First-principles data

Task: estimate the DFT-r2SCAN result for PbFCl-type lanthanum fluorosulfide.
Answer: m<sub>h</sub>* (ab plane) 2.3 m_e and c-axis hole effective mass 0.81 m_e

Q: What does r2SCAN+rVV10 give for K3SbCl7 [Cm]?
A: The hole eff. mass (b direction) is 15 m_e, the hole effective mass at 2° from the a axis is 20 m_e and the hole eff. mass (2° from ab-plane normal) is 47 m_e.

Q: What does DFT-r2SCAN give for RuTiScO6 [#163]?
A: The m<sub>h</sub>* (ab plane) is 9.2 m_e and the c-axis hole effective mass is 7.3 m_e.

Task: estimate the r2SCAN+rVV10 result for C<sub>11</sub>H<sub>12</sub>OS<sub>2</sub> [P-1].
Answer: hole effective mass at 27° from the a axis 5.4 m_e, effective mass of holes in a direction inclined at 9° to [1−10] 7.6 m_e and m<sub>h</sub> at 19° to [001] 27 m_e

Q: What does r2SCAN+rVV10 give for K<sub>3</sub>AgZr<sub>2</sub>Se<sub>6</sub> [C2/m]?
A: The hole eff. mass (b direction) is 0.57 m_e, the hole effective mass at 7° from the a axis is 0.75 m_e and the hole eff. mass (7° from ab-plane normal) is 8.8 m_e.

Task: estimate the r2SCAN+rVV10 result for Tl2ZnGeTe4 [I-42m].
Answer: m<sub>h</sub>* (ab plane) 0.33 m_e and c-axis hole effective mass 3.6 m_e

Q: What does r2SCAN+rVV10 give for Rb<sub>2</sub>HfTeS<sub>2</sub> [Cmcm]?
A: The hole eff. mass (b direction) is 0.48 m_e, the c-axis hole effective mass is 1.1 m_e and the m<sub>h</sub>* along a is 12 m_e.

Q: What does r2SCAN+U give for Ra<sub>2</sub>CrF<sub>6</sub> [Cmce]?
A: The hole eff. mass (b direction) is 5.3 m_e and the c-axis hole effective mass is 6.0 m_e.